| Formula | Symmetry | Method | Result |
|---|---|---|---|
| tetragonal UNiC2 | P4/nmm, No. 129 | DFT (r2SCAN) | occupation n_6d per U atom 2.6; EF-referenced center of mass of the occupied U 6d partial DOS -4.15 eV; occupation n_5f per U atom 2.8; EF-referenced center of mass of the occupied U 5f partial DOS -1.03 eV; occupation n_3d per Ni atom 8.7; EF-referenced center of mass of the occupied Ni 3d partial DOS -2.60 eV |
| tetragonal PdSi (palladium monosilicide) | P4/nmm, No. 129 | DFT (r2SCAN) | interband ε2 averaged over 800–2500 nm 19 |